Calculated properties

P segregated at the Σ5 (210)[001] symmetric tilt grain boundary in bcc W (solute in its most stable interstitial site, area per solute 0.90 nm²) was studied in r2SCAN meta-GGA (remark: this method missed its lab check; may depend strongly on the coverage), where its dopant or impurity segregation energy, bulk W substitutional site as zero (negative if trapped) equals -2.22 eV.